Crystal	Space group	Case	measured	Theory	Remark	Work function [eV]
silver subfluoride (Ag2F)	P-3m1	(11-20) slab, 4.4-Å-thick slab	-	PBE	-	4.4
orthorhombic InBAlAs3	Imm2	(100) slab, 9.6-Å-thick slab	-	r2SCAN	-	4.6
orthorhombic WMo2	Fmmm	(001) slab, 19.9-Å-thick slab	-	PBE	-	4.5
hexagonal ordered Ta0.5Nb0.5C	P-6m2	(11-20) slab, 3.7-Å-thick slab	-	PBEsol	-	4.0
TiVCo2Si2	P21/m	(010) surface, 7.3 Å film	-	PBEsol	-	4.6
monoclinic HfNb2TiC4	C2/m	(010) slab, 6.3-Å-thick slab	-	LDA	-	4.2
monoclinic PtPdSi2	P21/m	(010) slab, 7.1-Å-thick slab	-	PBEsol	-	4.9
WP2	Cmc21	(010) surface, 22.2 Å film	-	revPBE	-	4.8
monoclinic FeCoNi	P2/m	(001) slab, 12.3-Å-thick slab	-	PBE	-	4.9
cubic LuNiP	F-43m	(110) slab, 6.1-Å-thick slab	-	PBEsol	-	3.7
trigonal Hf2CN	P-3m1	(10-10) slab, 5.5-Å-thick slab	-	r2SCAN+SOC	-	3.6
tetragonal thorium diantimonide (ThSb2)	P4/nmm	(100) slab, 8.7-Å-thick slab	-	r2SCAN+rVV10	-	5.0
ZrNi	-	(001)-oriented slab, thickness: approx. 8 Å	-	revPBE+SOC	-	3.8
orthorhombic ordered Hf0.5Ti0.5Si	Pmn21	(100) slab, 5.5-Å-thick slab	-	PW91	-	4.0
NbWSe4	-	Bi substituting for Nb in a sheet, 16.7% Bi	-	r2SCAN	-	5.5
RuIr	-	(0001)-oriented slab, ~9 Å slab cut parallel to the {0001} planes of the hexagonal parent structure	-	r2SCAN	-	5.4
orthorhombic CoNiGeSi	Pmn21	(010) slab, 15.9-Å-thick slab	-	LDA	-	4.7
rhombohedral ordered Zr0.5Ti0.5N	R-3m	(11-20) slab, 7.8-Å-thick slab	-	r2SCAN	-	2.7
monoclinic Ti2CoCu	P21/m	(010) slab, 6.0-Å-thick slab	-	PBEsol	-	3.0
fluorite-type cobalt disilicide	Fm-3m	(111) slab, 15.3-Å-thick slab	CoSi2 (Fm-3m): work function 4.55 eV (polycrystal)	LDA	-	5.3
Zn2Al3	-	(010)-oriented slab, parent-cubic {110} orientation, thickness of about 14 Å, with replacement of the outermost aluminum by tin	-	PBEsol	-	4.0
auricupride (Cu3Au)	-	(111) slab, 6.4-Å-thick slab	-	optB86b-vdW	doubtful: the k-mesh, or the interpolation on it, may be too coarse	5.1
tetragonal NbW2CrP2	P4mm	(110) slab, 4.5-Å-thick slab	-	PBEsol	doubtful	4.6
rhombohedral CoNiSi4	R-3m	(11-20) slab, 5.7-Å-thick slab	-	PBEsol	-	4.9
D023 zirconium trialuminide	-	(100) slab, 4.0-Å-thick slab	ZrAl3 (phase not stated): work function 3.31 eV (1400 K, approximate)	PBEsol	-	4.0
TaPbSe2	P-6m2	(11-20) surface, 6.8 Å film	-	PBE	-	4.2
hexagonal chromium disilicide	-	(0001) slab, 10.6-Å-thick slab	CrSi2 (C40, P6222): work function 3.9 eV	PBE	doubtful	4.2
Rh	Fm-3m	(001) surface, 5.7 Å film	Rh (Fm-3m): work function 5.03 eV (photoelectric)	PBE	-	4.9
trigonal ordered Hf0.5Ti0.5N	P-3m1	(10-10) slab, 5.3-Å-thick slab	-	PBE	-	3.9
rhombohedral CoPt	R-3m	(11-20) slab, 9.3-Å-thick slab	-	PBEsol	-	4.6
monoclinic TiTaS2Te2	C2/m	two-dimensional (2D) nanosheet, 1 monolayer	-	r2SCAN+rVV10	-	4.8
chromium(IV) oxide (CrO2)	-	(100)-oriented slab, thickness: approx. 9 Å	-	PBEsol	-	6.0